Calculated properties

| Formula | Symmetry | System | Method | Result | experiment |
|---|---|---|---|---|---|
| hexagonal Rb₂LiAlF₆ | P6₃mc | - | HSE06 | calculated smallest direct gap 9.94 eV | - |
| (AsBr3)2(As4O4S2) | C2 | - | r2SCAN+D4 | volume per atom 29.2 Å³/atom | - |
| trigonal AlAsO₃ | P-31c | - | r2SCAN+D4 | calculated energy band gap 4.21 eV | - |
| tetragonal Rb₂Cd₂Br₅Cl | P4/m | - | PBEsol | volume per atom 31.0 Å³/atom | - |
| rhombohedral Co₃NiAlSi₃ | R3 | - | r²SCAN | calculated energy band gap 0.00 eV | - |
| monoclinic Li₃CaSiN₃ | C2/m | - | r²SCAN | magnetization M 0.00 μ_B/atom | - |
| triclinic Li₃MgTaO₅ | P-1 | - | r²SCAN | volume per atom 9.3 Å³/atom | - |
| L11 CoPt | - | - | PBE | density 15.46 g/cc; formation energy with respect to competing phases 56 meV atom⁻¹; cohesive energy 5.31 eV atom⁻¹; D(E_F) 0.99 per eV per atom | CoPt (P4/mmm): density = 15.7 g/cm³ (permanent-magnet alloy, 76.7 wt% Pt) |
| rhombohedral NaSbSe₂ | R-3m | - | r2SCAN+rVV10 | volume per atom 25.4 Å³/atom | - |
| cubic DyMg₇ | Im-3m | - | PBE | density 2.84 g/cc; formation energy with respect to competing phases 36 meV atom⁻¹; D(E_F) 0.55 per eV per atom | - |
| monoclinic LiCrF₄ | P2₁/c | - | r2SCAN+U | highest magnetic moment on any atom 2.37 Bohr magnetons; magnetic polarization J 0.00 T; magnetic energy difference ΔE = E_other − E_FM (lowest-energy other order) -2 meV per magnetic atom | - |
| orthorhombic Th₂Cu₂ZnGe | Pmn2₁ | - | r²SCAN | formation energy per atom -0.42 eV atom⁻¹ | - |
| Heusler YAu₂In | Fm-3m | - | PBE | density 11.54 g/cc; formation energy with respect to competing phases -28 meV atom⁻¹; cohesive energy 3.87 eV atom⁻¹; D(E_F) 0.43 per eV per atom | - |
| LiNbCoAl4 | P4/mmm | no spin | r²SCAN | modulus of rigidity (G) 84 GPa; modulus of elasticity 203 GPa | - |
| monoclinic BeGeF₄ | P2₁/m | - | DD-RSH-CAM with spin-orbit coupling | calculated bandgap difference (lowest direct − fundamental, DD-RSH-CAM) 0.24 eV | - |
| monoclinic BaBe(PO₄)F | Cc | - | r²SCAN | clamped-ion permittivity ε_∞ computed with the r2SCAN functional 2.71 | - |